Calculated properties

According to r2SCAN meta-GGA, a neutral vacant oxygen site ($\mathrm{Va_{O}}$) in zircon-type gadolinium vanadate (μ_O at the O-rich limit) has a formation energy of 5.68 eV.
At the r2SCAN meta-GGA level, SrFe$_2$OSe$_2$ [#59] shows a volume of 20.7 Å³ per atom.
At the PBE0 level, the chlorine-sulfur pair ($\mathrm{Cl_{O}}$–$\mathrm{S_{O}}$) in beta-gallia (remark: Cl_O–S_O(+5) may not be converged) shows a transition level above valence band (+5/+3) of 1.35 eV.
At the r2SCAN with HSE06 band edges level, scandium at the magnesium position ($\mathrm{Sc_{Mg}}$) in Rb$_4$Mg$_3$H$_{10}$ [#64] (Wyckoff position 8f (0, 0.12, 0.84), chemical potentials set by the host's decomposition products) shows a formation energy with Fermi level at valence band top (charge +1) of -1.56 eV, a formation energy with Fermi level at valence band top (charge 0) of 1.30 eV, a formation energy with Fermi level at valence band top (charge -1) of 5.49 eV and a formation energy with Fermi level at valence band top (charge -2) of 10.39 eV.
According to r2SCAN meta-GGA, the (100) surface of half-Heusler TiPtSn [F-43m] (ending in Pt over TiSn and, on the other side, ending in TiSn over Pt) has a mean surface energy of 2.09 J/m² and a mean tensile surface stress averaged over directions of 1.7 N/m.
According to HSE06 hybrid DFT, Pt migration by the interstitial mechanism in SiO2 [P3221] (α-quartz, charge 0) has a migration barrier (along [0 0 1]) of 0.47 eV.
At the r2SCAN meta-GGA level, the (010) surface plane of Na$_2$CrO$_4$·4H$_2$O [#14] (OH-terminated, with H beneath, from the bulk band edges) shows an electron affinity of 3.79 eV.
At the r2SCAN meta-GGA level, the (001) surface plane of VMo$_2$O$_6$ [#136] (Mo-terminated, with 2 O beneath) shows a work function of 4.78 eV.